Computed values

crystal  space group  case  experiment  theory  result
hexagonal LiI (10-10) surface  -  t_film = 4.0 Å  LiI (Fm-3m): electron affinity = 1.4 eV  PBE+D2  electron affinity 1.87 eV
KLaO2  R-3m  Ba_La center, 1 in every 7 substituted  -  PBE0  calculated gap between filled and empty levels 0.000 eV; net spin moment of the cell 1 μB; largest spin moment on one atom 0.127 μB
InGaPSb  R3m  neutral Ga vacancy, under -0.75% of biaxial strain in the (0001) plane (on the ordered crystal's own axes), 28-atom cell  -  PBEsol  mean outward shift of the defect site's first shell of neighbours -0.411 Å; largest shift of a host atom 0.452 Å
Bi3SbTe6  -  two-dimensional crystal  -  PBE  lattice constant a 4.397 Å; lattice constant b 7.629 Å; height between the outermost atoms 7.553 Å